DFT results

With r2SCAN, with a core hole, we obtain for L12 PtAu3 in Pm-3m (element: Pt) a mean E_B(Pt 4f7/2) with the core hole included of 70.39 eV and a maximum Pt 4f7/2 BE difference between sites of 0.00 eV.